DFT results

Q: What does a collision-limit estimate on ωB97M(2)//PBE0-D3(BJ) give for the gas-phase reaction Ge(OMe)2 → Ge(OMe) + OMe (remark: not checked against measurements)?
A: The log10(k∞,max/s⁻¹) at 200 °C is -24.6, the log10(k∞,max/s⁻¹) at 300 °C is -17.1 and the log10(k∞,max/s⁻¹) at 400 °C is -11.8.

Task: estimate the a collision-limit estimate on r2SCAN-D4//PBE0-D3(BJ) result for the gas-phase reaction ReCp(CO)2(N2) → ReCp(CO)2 + N2 (remark: not checked against measurements).
Answer: log10(k∞,max/s⁻¹) at 200 °C -1.4, log10(k∞,max/s⁻¹) at 300 °C 1.9 and log10(k∞,max/s⁻¹) at 400 °C 4.2

Q: What does a collision-limit estimate on ωB97M-V//PBE0-D3(BJ) give for the gas-phase reaction RhCp(CO)(OH2) → RhCp(CO) + H2O (remark: not checked against measurements; a ground state's spin is unsure)?
A: The log10(k∞,max/s⁻¹) at 200 °C is 9.3, the log10(k∞,max/s⁻¹) at 300 °C is 10.6 and the log10(k∞,max/s⁻¹) at 400 °C is 11.5.

Q: What does a collision-limit estimate on PBE0-D3(BJ) give for the gas-phase reaction AsMe2(OH) → AsMe2 + OH (remark: not checked against measurements)?
A: The log10(k∞,max/s⁻¹) at 200 °C is -19.8, the log10(k∞,max/s⁻¹) at 300 °C is -13.3 and the log10(k∞,max/s⁻¹) at 400 °C is -8.7.

Q: What does a collision-limit estimate on CCSD(T)//PBE0-D3(BJ) give for the gas-phase reaction AuMe(PMe3) → AuMe + PMe3 (remark: not checked against measurements)?
A: The log10(k∞,max/s⁻¹) at 200 °C is -2.9, the log10(k∞,max/s⁻¹) at 300 °C is 0.7 and the log10(k∞,max/s⁻¹) at 400 °C is 3.2.

Task: estimate the a collision-limit estimate on r2SCAN-D4//PBE0-D3(BJ) result for the gas-phase reaction [La(nPr)3]2 → 2 La(nPr)3 (remark: not checked against measurements).
Answer: log10(k∞,max/s⁻¹) at 200 °C 0.3, log10(k∞,max/s⁻¹) at 300 °C 3.6 and log10(k∞,max/s⁻¹) at 400 °C 5.9

Q: What does a collision-limit estimate on CCSD(T)//PBE0-D3(BJ) give for the gas-phase reaction TaCl4(OtBu) → TaCl4 + OtBu (remark: not checked against measurements)?
A: The log10(k∞,max/s⁻¹) at 200 °C is -26.9, the log10(k∞,max/s⁻¹) at 300 °C is -18.8 and the log10(k∞,max/s⁻¹) at 400 °C is -13.1.

Q: What does a collision-limit estimate on ωB97M(2)//PBE0-D3(BJ) give for the gas-phase reaction Ir(CO)3 → Ir(CO)2 + CO (remark: not checked against measurements; spin-orbit coupling is treated only roughly)?
A: The log10(k∞,max/s⁻¹) at 200 °C is 1.3, the log10(k∞,max/s⁻¹) at 300 °C is 4.0 and the log10(k∞,max/s⁻¹) at 400 °C is 5.8.

Task: estimate the a collision-limit estimate on ωB97M-V//PBE0-D3(BJ) result for the gas-phase reaction Ni(CO)3(CNMe) → Ni(CO)2(CNMe) + CO (CNMe: methyl isocyanide) (remark: not checked against measurements; unsure, as CCSD(T) disagrees).
Answer: log10(k∞,max/s⁻¹) at 200 °C 7.9, log10(k∞,max/s⁻¹) at 300 °C 9.7 and log10(k∞,max/s⁻¹) at 400 °C 11.0

Q: What does a collision-limit estimate on CCSD(T)//PBE0-D3(BJ) give for the gas-phase reaction WCl2(NH2)4 → WCl(NH2)4 + Cl (remark: not checked against measurements)?
A: The log10(k∞,max/s⁻¹) at 200 °C is -8.8, the log10(k∞,max/s⁻¹) at 300 °C is -4.2 and the log10(k∞,max/s⁻¹) at 400 °C is -0.9.

Task: estimate the a collision-limit estimate on r2SCAN-D4//PBE0-D3(BJ) result for the gas-phase reaction WCl5(AsH3) → WCl5 + AsH3 (remark: not checked against measurements; spin-orbit coupling is treated only roughly; at the collision or kT/h limit).
Answer: log10(k∞,max/s⁻¹) at 400 °C 13.1

Q: What does a collision-limit estimate on r2SCAN-D4//PBE0-D3(BJ) give for the gas-phase reaction Fe(dmamp)2 → Fe(dmamp) + dmamp (dmamp: 1-dimethylamino-2-methyl-2-propoxo) (remark: not checked against measurements; the functionals disagree widely; a ground state's spin is unsure)?
A: The log10(k∞,max/s⁻¹) at 200 °C is -25.6, the log10(k∞,max/s⁻¹) at 300 °C is -17.3 and the log10(k∞,max/s⁻¹) at 400 °C is -11.5.

Q: What does a collision-limit estimate on CCSD(T)//PBE0-D3(BJ) give for the gas-phase reaction LaCl3(NH3) → LaCl3 + NH3 (remark: not checked against measurements)?
A: The log10(k∞,max/s⁻¹) at 200 °C is 4.1, the log10(k∞,max/s⁻¹) at 300 °C is 6.4 and the log10(k∞,max/s⁻¹) at 400 °C is 8.0.

Task: estimate the a collision-limit estimate on r2SCAN-D4//PBE0-D3(BJ) result for the gas-phase reaction W(OiPr)5 → W(OiPr)4 + OiPr (remark: not checked against measurements).
Answer: log10(k∞,max/s⁻¹) at 200 °C -16.0, log10(k∞,max/s⁻¹) at 300 °C -9.7 and log10(k∞,max/s⁻¹) at 400 °C -5.3

Task: estimate the a collision-limit estimate on PBE0-D3(BJ) result for the gas-phase reaction NbF5(NHMe2) → NbF5 + HNMe2 (remark: not checked against measurements).
Answer: log10(k∞,max/s⁻¹) at 200 °C 4.6, log10(k∞,max/s⁻¹) at 300 °C 7.0 and log10(k∞,max/s⁻¹) at 400 °C 8.7

Task: estimate the a collision-limit estimate on ωB97M-V//PBE0-D3(BJ) result for the gas-phase reaction AlCl2(dmp) → AlCl2 + dmp (dmp: 3-dimethylaminopropyl) (remark: not checked against measurements).
Answer: log10(k∞,max/s⁻¹) at 200 °C -31.2, log10(k∞,max/s⁻¹) at 300 °C -22.1 and log10(k∞,max/s⁻¹) at 400 °C -15.7

Task: estimate the a collision-limit estimate on CCSD(T)//PBE0-D3(BJ) result for the gas-phase reaction W(CO)5(PMe3) → W(CO)4(PMe3) + CO (remark: not checked against measurements).
Answer: log10(k∞,max/s⁻¹) at 200 °C -2.5, log10(k∞,max/s⁻¹) at 300 °C 1.0 and log10(k∞,max/s⁻¹) at 400 °C 3.5

Q: What does a collision-limit estimate on ωB97M-V//PBE0-D3(BJ) give for the gas-phase reaction TiCp2Cl2 → TiCp2Cl + Cl (remark: not checked against measurements; unsure, as CCSD(T) disagrees)?
A: The log10(k∞,max/s⁻¹) at 200 °C is -14.1, the log10(k∞,max/s⁻¹) at 300 °C is -8.6 and the log10(k∞,max/s⁻¹) at 400 °C is -4.8.

Task: estimate the a collision-limit estimate on ωB97M-V//PBE0-D3(BJ) result for the gas-phase reaction Cu(hfac)2(OMe2) → Cu(hfac)2 + Me2O (hfac: hexafluoroacetylacetonato) (remark: not checked against measurements).
Answer: log10(k∞,max/s⁻¹) at 200 °C 11.4 and log10(k∞,max/s⁻¹) at 300 °C 12.6

Q: What does a collision-limit estimate on CCSD(T)//PBE0-D3(BJ) give for the gas-phase reaction LaCl3(NHMe2) → LaCl3 + HNMe2 (remark: not checked against measurements)?
A: The log10(k∞,max/s⁻¹) at 200 °C is 2.8, the log10(k∞,max/s⁻¹) at 300 °C is 5.6 and the log10(k∞,max/s⁻¹) at 400 °C is 7.5.

Q: What does a collision-limit estimate on ωB97M(2)//PBE0-D3(BJ) give for the gas-phase reaction Cr(PF3)3 → Cr(PF3)2 + PF3 (remark: not checked against measurements; a ground state's spin is unsure)?
A: The log10(k∞,max/s⁻¹) at 200 °C is 4.6, the log10(k∞,max/s⁻¹) at 300 °C is 7.0 and the log10(k∞,max/s⁻¹) at 400 °C is 8.7.

Q: What does a collision-limit estimate on ωB97M-V//PBE0-D3(BJ) give for the gas-phase reaction Rh(iPr-amd)(chd) → Rh(iPr-amd) + chd (chd: 1,3-cyclohexadiene, iPr-amd: N,N'-diisopropylacetamidinato) (remark: not checked against measurements; unsure, as CCSD(T) disagrees; a ground state's spin is unsure)?
A: The log10(k∞,max/s⁻¹) at 200 °C is -12.2, the log10(k∞,max/s⁻¹) at 300 °C is -6.5 and the log10(k∞,max/s⁻¹) at 400 °C is -2.5.

Task: estimate the a collision-limit estimate on ωB97M-V//PBE0-D3(BJ) result for the gas-phase reaction Ti(OMe)4 → Ti(OMe)3 + OMe (remark: not checked against measurements; unsure, as CCSD(T) disagrees).
Answer: log10(k∞,max/s⁻¹) at 200 °C -20.2, log10(k∞,max/s⁻¹) at 300 °C -13.0 and log10(k∞,max/s⁻¹) at 400 °C -8.0

Task: estimate the a collision-limit estimate on ωB97M-V//PBE0-D3(BJ) result for the gas-phase reaction PH2(SiMe3) → PH2 + SiMe3 (remark: not checked against measurements).
Answer: log10(k∞,max/s⁻¹) at 200 °C -17.4, log10(k∞,max/s⁻¹) at 300 °C -11.3 and log10(k∞,max/s⁻¹) at 400 °C -7.0

Task: estimate the a collision-limit estimate on r2SCAN-D4//PBE0-D3(BJ) result for the gas-phase reaction BEtCl2 → BEtCl + Cl (remark: not checked against measurements).
Answer: log10(k∞,max/s⁻¹) at 200 °C -37.4, log10(k∞,max/s⁻¹) at 300 °C -27.9 and log10(k∞,max/s⁻¹) at 400 °C -21.2

Q: What does a collision-limit estimate on r2SCAN-D4//PBE0-D3(BJ) give for the gas-phase reaction Co(MeCp)(cod) → Co(MeCp) + cod (cod: 1,5-cyclooctadiene) (remark: not checked against measurements)?
A: The log10(k∞,max/s⁻¹) at 200 °C is -15.5, the log10(k∞,max/s⁻¹) at 300 °C is -9.1 and the log10(k∞,max/s⁻¹) at 400 °C is -4.6.

Task: estimate the a collision-limit estimate on ωB97M-V//PBE0-D3(BJ) result for the gas-phase reaction [LaMe3]2 → 2 LaMe3 (remark: not checked against measurements).
Answer: log10(k∞,max/s⁻¹) at 200 °C -6.0, log10(k∞,max/s⁻¹) at 300 °C -1.7 and log10(k∞,max/s⁻¹) at 400 °C 1.4

Task: estimate the a collision-limit estimate on ωB97M(2)//PBE0-D3(BJ) result for the gas-phase reaction Ru(CO)4(PH3) → Ru(CO)3(PH3) + CO (remark: not checked against measurements).
Answer: log10(k∞,max/s⁻¹) at 200 °C 2.5, log10(k∞,max/s⁻¹) at 300 °C 5.2 and log10(k∞,max/s⁻¹) at 400 °C 7.1

Q: What does a collision-limit estimate on CCSD(T)//PBE0-D3(BJ) give for the gas-phase reaction SeH(iPr) → SeH + iPr (remark: not checked against measurements)?
A: The log10(k∞,max/s⁻¹) at 200 °C is -10.5, the log10(k∞,max/s⁻¹) at 300 °C is -5.6 and the log10(k∞,max/s⁻¹) at 400 °C is -2.1.

Task: estimate the a collision-limit estimate on ωB97M(2)//PBE0-D3(BJ) result for the gas-phase reaction [In(OiPr)]2 → 2 In(OiPr) (remark: not checked against measurements).
Answer: log10(k∞,max/s⁻¹) at 200 °C 2.6, log10(k∞,max/s⁻¹) at 300 °C 5.6 and log10(k∞,max/s⁻¹) at 400 °C 7.7

Q: What does a collision-limit estimate on PBE0-D3(BJ) give for the gas-phase reaction B(SiCl3)Cl2 → BCl2 + SiCl3 (remark: not checked against measurements)?
A: The log10(k∞,max/s⁻¹) at 200 °C is -20.0, the log10(k∞,max/s⁻¹) at 300 °C is -13.2 and the log10(k∞,max/s⁻¹) at 400 °C is -8.5.

Task: estimate the a collision-limit estimate on CCSD(T)//PBE0-D3(BJ) result for the gas-phase reaction Se(OMe)2 → Se(OMe) + OMe (remark: not checked against measurements).
Answer: log10(k∞,max/s⁻¹) at 200 °C -8.0, log10(k∞,max/s⁻¹) at 300 °C -3.3 and log10(k∞,max/s⁻¹) at 400 °C -0.1